ZrSiC2 [R3m], P = 2.5 GPa by MACE-MPA-0+D3(BJ) (machine-learned potential) -> atomic volume 12.9 A^3/atom
Fe2ScY4Mg [R-3m], in the MgY4ScOs2 lattice by optB88-vdW -> density of states within about 0.2 eV of the Fermi energy 1.473 states/eV per atom, spin polarization near the Fermi level -44.73 %, maximum local spin moment 1.877 μB
OsHf [Pm-3m], (111) biaxial strain, ε = +2% by rev-vdW-DF2 (remark: without LO-TO splitting) -> highest Γ-point phonon frequency 160 cm⁻¹
rutile SnO2, (001) biaxial strain, ε = +2% by PET-MAD-S 1.6 (machine-learned potential) -> energy relative to the unstrained structure 9.076 meV per atom, average in-plane stress (tensile positive) 5.804 GPa